DFT results

Ti2SSe3, sheet
functional: RPBE
workfunction: 5.28 eV

Nb2SSe3, sheet
functional: PBEsol
workfunction: 5.66 eV

MoReS2Se2, 2D sheet, +1.5% biaxial strain in its plane
functional: PBE+SOC
remark: doubtful
workfunction: 4.70 eV

Nb4Te3SSe4, sheet
functional: HSE06
workfunction: 5.06 eV

NbTe4W, 2D sheet
functional: PBEsol
workfunction: 4.96 eV

Se2Sn, 2D sheet, on the lattice of WSe2
functional: PBEsol
workfunction: 4.48 eV

NbSe4W, 2D sheet, +1% biaxial strain in its plane
functional: vdW-DF
workfunction: 5.52 eV

HfSe2SnTe2, 2D sheet
functional: r2SCAN
remark: doubtful
workfunction: 5.61 eV

ordered SnWS2Te1.5Se0.5, 2D sheet
functional: r2SCAN
remark: doubtful
workfunction: 5.40 eV

SrSnSe2Te, sheet
functional: optB86b-vdW
remark: doubtful
workfunction: 5.58 eV

Ge3S2Te3Se, sheet
functional: LDA
remark: doubtful
workfunction: 5.14 eV

Te2Zr, 2D sheet, +1.5% biaxial strain in its plane
functional: LDA
workfunction: 5.13 eV